First-principles data

Task: estimate the LAK on r2SCAN geometries result for an In atom (bonded to 5 O; 3.14 Å from the defect) at an O vacancy (charge +2; the missing O was bonded to 1 In, 1 Ga and 1 Zn; nearest metals In at 2.6 Å, Zn at 2.7 Å, Zn at 2.8 Å, Ga at 2.9 Å and In at 3.1 Å) in InGaZnO4 (amorphous, quench rate = 270 K/ps) (remark: such values missed their lab check, which had only other elements; a learned potential made the glass; includes a lasting rearrangement of the glass).
Answer: C_Q(¹¹⁵In) 202 MHz

Q: What does LAK on r2SCAN geometries give for an In atom (bonded to 6 O at 2.11 to 2.35 Å) in amorphous indium-zinc oxide (1:1 In:Zn) (pristine structure from quench run 4) (remark: such values missed their lab check, which had only other elements; a learned potential made the glass)?
A: The C_Q(¹¹⁵In) is -127 MHz.